With DFT (LDA), we obtain for a (0 1 0) slab of Tl<sub>2</sub>Cu<sub>2</sub>HfSe<sub>4</sub> (C2/m) (film thickness 7.7 Å) (remark: doubtful: it includes the strain energy of another functional's geometry) a surface energy of 0.51 J/m².
With hybrid DFT (HSE06), we obtain for a (1 0 0) slab of YNbSi (P4/nmm) (film thickness 7.9 Å) (remark: doubtful: it includes the strain energy of another functional's geometry) a surface energy of 1.87 J/m².
Calculations on a (11-20) slab of Zr<sub>4</sub>CuC<sub>2</sub>N (R-3m) (film thickness 4.9 Å) with HISS (remark: doubtful: it includes the strain energy of another functional's geometry) yield a surface energy of 2.69 J/m².
With DFT (r2SCAN), we obtain for a (0 1 0) slab of LaNi<sub>2</sub>Zn<sub>5</sub> (Immm) (film thickness 3.6 Å) a surface energy of 1.26 J/m².